Simulation summary

Formula, System, Theory, Remark, Result
amorphous InGaZnO4, "O atom (neighbours Zn at 1.95 Å (which has 4 O), Ga at 1.95 Å (5 O), In at 2.15 Å (5 O), Zn at 2.22 Å (4 O); 2.44 Å from the defect) at interstitial H (charge 0; as H on metal; nearest metals Zn at 1.6 Å, In at 2.0 Å, Zn at 2.5 Å, Zn at 2.7 Å and Ga at 3.0 Å)", LAK on r²SCAN geometries, a learned potential made the glass; the structure isn't a minimum in HSE06; this form is never the stable one in HSE06, net s spin on the atom (in its PAW sphere) 0.004 electrons; net p spin on the atom (in its PAW sphere) 0.093 electrons
"In-Ga-Zn oxide (amorphous, 1:1:2 metal atomic ratio)", "In atom (neighbours O at 2.12, 2.14, 2.22, 2.28 and 2.32 Å; nearest metal Zn at 2.93 Å; 2.12 Å from the defect) with the most spin in its sphere at an O vacancy (charge +1; the missing O was bonded to 2 In and 2 Zn; nearest metals Zn at 2.0 Å, In at 2.1 Å, In at 2.3 Å, Zn at 2.5 Å and In at 3.2 Å)", r²SCAN, a learned potential made the glass; this form is never the stable one in HSE06, net s spin on the atom (in its PAW sphere) 0.056 electrons; net p spin on the atom (in its PAW sphere) 0.037 electrons; net d spin on the atom (in its PAW sphere) 0.005 electrons
amorphous ternary oxide containing gallium and zinc in a mole ratio of 5 to 1, "O atom (neighbours Ga at 1.87 Å (which has 4 O), Ga at 1.94 Å (4 O), Zn at 2.06 Å (4 O), Ga at 2.26 Å (5 O); 2.4 Å from the defect) at an O vacancy (charge +1; the missing O was bonded to 3 Ga; nearest metals Ga at 1.9 Å, Ga at 2.1 Å, Ga at 2.4 Å, Ga at 2.4 Å and Ga at 3.2 Å)", HSE06 on r²SCAN geometries, a learned potential made the glass; this form is never the stable one in HSE06, net s spin on the atom (in its PAW sphere) 0.006 electrons; net p spin on the atom (in its PAW sphere) 0.073 electrons
amorphous In-Ga-Zn oxide (In:Ga:Zn = 2:1:1), "In atom (neighbours O at 2.06, 2.15, 2.18, 2.20 and 2.28 Å; nearest metal In at 3.32 Å; 4.73 Å from the defect) at an O vacancy (charge +1; the missing O was bonded to 2 In and 2 Zn; nearest metals Zn at 1.8 Å, Zn at 1.9 Å, In at 2.0 Å, In at 2.4 Å and Ga at 3.7 Å)", HSE06 on r²SCAN geometries, a learned potential made the glass; it may ionize in a larger cell; this form is never the stable one in HSE06, net s spin on the atom (in its PAW sphere) 0.006 electrons; net p spin on the atom (in its PAW sphere) 0.002 electrons; net d spin on the atom (in its PAW sphere) 0.000 electrons
"In-Ga-Zn oxide (amorphous, 1:3:6 metal atomic ratio)", "O atom (neighbours Ga at 1.78 Å (which has 3 O), Ga at 1.79 Å (4 O), Zn at 2.25 Å (5 O); 2.64 Å from the defect) at an O vacancy (charge +1; the missing O was bonded to 1 Ga and 3 Zn; nearest metals Ga at 1.8 Å, Zn at 1.9 Å, Zn at 2.1 Å, Zn at 2.6 Å and Zn at 3.3 Å)", r²SCAN, a learned potential made the glass; this form is never the stable one in HSE06, net s spin on the atom (in its PAW sphere) 0.005 electrons; net p spin on the atom (in its PAW sphere) 0.058 electrons
amorphous In-Zn oxide (In:Zn = 1:2), "In atom (neighbours O at 2.05, 2.07, 2.08 and 2.30 Å; nearest metal Zn at 2.86 Å; 2.09 Å from the defect) at an O vacancy (charge +1; the missing O was bonded to 2 In and 1 Zn; nearest metals Zn at 1.7 Å, In at 2.1 Å, In at 2.1 Å, Zn at 2.9 Å and Zn at 3.2 Å)", HSE06 on r²SCAN geometries, a learned potential made the glass; this form is never the stable one in HSE06, net s spin on the atom (in its PAW sphere) 0.028 electrons; net p spin on the atom (in its PAW sphere) 0.034 electrons; net d spin on the atom (in its PAW sphere) 0.012 electrons
"In-Ga-Zn oxide (amorphous, 2:3:1 metal atomic ratio)", "In atom (neighbours O at 2.07, 2.10, 2.17, 2.19 and 2.44 Å; nearest metal Ga at 3.13 Å; 2.13 Å from the defect) at an O vacancy (charge +1; the missing O was bonded to 1 In and 2 Ga; nearest metals Ga at 1.8 Å, In at 2.1 Å, Ga at 2.6 Å, Ga at 3.4 Å and Ga at 3.7 Å)", r²SCAN, a learned potential made the glass; this form is never the stable one in HSE06, net s spin on the atom (in its PAW sphere) 0.053 electrons; net p spin on the atom (in its PAW sphere) 0.037 electrons; net d spin on the atom (in its PAW sphere) 0.008 electrons
amorphous form of In₂O₃, "In atom (neighbours O at 2.05, 2.08, 2.12 and 2.33 Å; nearest metal In at 3.26 Å; 2.1 Å from the defect) with the most spin in its sphere at an O vacancy holding one H (charge 0; as H on metal; the missing O was bonded to 3 In; nearest metals In at 1.6 Å, In at 2.1 Å, In at 2.4 Å, In at 3.1 Å and In at 3.8 Å)", HSE06 on r²SCAN geometries, a learned potential made the glass; this form is never the stable one in HSE06, net s spin on the atom (in its PAW sphere) 0.062 electrons; net p spin on the atom (in its PAW sphere) 0.058 electrons; net d spin on the atom (in its PAW sphere) 0.009 electrons
"In-Ga-Zn oxide (amorphous, 1:1:4 metal atomic ratio)", "Zn atom (neighbours O at 1.92, 1.95, 1.99 and 2.12 Å; nearest metal Ga at 2.87 Å; 2.28 Å from the defect) at an O vacancy holding one H (charge 0; as H on metal; the missing O was bonded to 4 Zn; nearest metals Zn at 1.5 Å, Zn at 2.3 Å, Zn at 2.9 Å, Zn at 3.1 Å and Zn at 3.2 Å)", HSE06 on r²SCAN geometries, a learned potential made the glass; it may ionize in a larger cell; this form is never the stable one in HSE06, net s spin on the atom (in its PAW sphere) 0.004 electrons; net p spin on the atom (in its PAW sphere) 0.005 electrons; net d spin on the atom (in its PAW sphere) 0.006 electrons
amorphous ternary oxide containing indium and zinc in a mole ratio of 1 to 5, "O atom (neighbours Zn at 1.88 Å (which has 4 O), Zn at 1.91 Å (4 O), Zn at 1.91 Å (3 O); 3.13 Å from the defect) at an O vacancy (charge +1; the missing O was bonded to 4 Zn; nearest metals Zn at 1.8 Å, Zn at 2.1 Å, Zn at 2.3 Å, Zn at 2.6 Å and Zn at 3.6 Å)", HSE06 on r²SCAN geometries, a learned potential made the glass; it may ionize in a larger cell; this form is never the stable one in HSE06, net s spin on the atom (in its PAW sphere) 0.008 electrons; net p spin on the atom (in its PAW sphere) 0.049 electrons
"In-Ga-Zn oxide (amorphous, 3:1:1 metal atomic ratio)", "O atom (neighbours Zn at 1.85 Å (which has 4 O), Zn at 1.93 Å (4 O), In at 2.12 Å (6 O); 2.59 Å from the defect) at interstitial H (charge 0; as H on metal; nearest metals Zn at 1.7 Å, In at 1.9 Å, In at 3.4 Å, In at 3.5 Å and Zn at 3.6 Å)", LAK on r²SCAN geometries, a learned potential made the glass; the structure isn't a minimum in HSE06; this form is never the stable one in HSE06, net s spin on the atom (in its PAW sphere) 0.004 electrons; net p spin on the atom (in its PAW sphere) 0.118 electrons
"In-Ga-Zn oxide (amorphous, 5:1:6 metal atomic ratio)", "O atom (neighbours Zn at 1.89 Å (which has 3 O), Zn at 2.03 Å (4 O), Zn at 2.05 Å (4 O), In at 2.08 Å (5 O); 3.24 Å from the defect) at an O vacancy (charge +1; the missing O was bonded to 1 In, 1 Ga and 2 Zn; nearest metals Zn at 1.8 Å, Zn at 1.8 Å, In at 2.6 Å, Ga at 2.9 Å and Zn at 3.5 Å)", r²SCAN, a learned potential made the glass; it may ionize in a larger cell; this form is never the stable one in HSE06, net s spin on the atom (in its PAW sphere) 0.004 electrons; net p spin on the atom (in its PAW sphere) 0.027 electrons
"In-Ga-Zn oxide (amorphous, 1:4:1 metal atomic ratio)", "In atom (neighbours O at 2.05, 2.11, 2.15, 2.19 and 2.20 Å; nearest metal Ga at 2.81 Å; 2.18 Å from the defect) at an O vacancy (charge +1; the missing O was bonded to 1 In and 2 Ga; nearest metals Ga at 1.7 Å, In at 2.2 Å, Ga at 2.7 Å, In at 3.4 Å and Ga at 3.4 Å)", r²SCAN, a learned potential made the glass; this form is never the stable one in HSE06, net s spin on the atom (in its PAW sphere) 0.021 electrons; net p spin on the atom (in its PAW sphere) 0.016 electrons; net d spin on the atom (in its PAW sphere) 0.007 electrons
amorphous ternary oxide containing gallium and zinc in a mole ratio of 1 to 1, "O atom (neighbours Ga at 1.80 Å (which has 4 O), Ga at 1.81 Å (3 O); 3.43 Å from the defect) at an O vacancy holding one H (charge 0; as H on metal; the missing O was bonded to 1 Ga and 3 Zn; nearest metals Zn at 1.7 Å, Zn at 2.0 Å, Ga at 2.2 Å, Zn at 2.7 Å and Ga at 3.3 Å)", r²SCAN, a learned potential made the glass; this form is never the stable one in HSE06, net s spin on the atom (in its PAW sphere) 0.004 electrons; net p spin on the atom (in its PAW sphere) 0.097 electrons
amorphous ternary oxide containing gallium and zinc in a mole ratio of 1 to 5, "H atom (neighbours Zn at 1.73 Å (which has 4 O), Zn at 1.79 Å (4 O); nearest O at 2.27 and 2.48 Å) with the most spin in its sphere at interstitial H (charge 0; as H on metal; nearest metals Zn at 1.7 Å, Zn at 1.8 Å, Zn at 2.4 Å, Zn at 2.7 Å and Zn at 3.4 Å)", LAK on r²SCAN geometries, a learned potential made the glass; the structure isn't a minimum in HSE06; this form is never the stable one in HSE06, net s spin on the atom (in its PAW sphere) 0.156 electrons
amorphous ternary oxide containing indium and gallium in a mole ratio of 1 to 5, "O atom (neighbours Ga at 1.85 Å (which has 4 O), Ga at 1.90 Å (4 O), Ga at 1.96 Å (5 O); 2.46 Å from the defect) at an O vacancy holding two H (charge +1; as two H on metals; the missing O was bonded to 1 In and 3 Ga; nearest metals Ga at 2.1 Å, Ga at 2.3 Å, In at 2.3 Å, Ga at 2.9 Å and In at 3.6 Å)", r²SCAN, a learned potential made the glass; the structure isn't a minimum in HSE06; this form is never the stable one in HSE06, net s spin on the atom (in its PAW sphere) 0.003 electrons; net p spin on the atom (in its PAW sphere) 0.069 electrons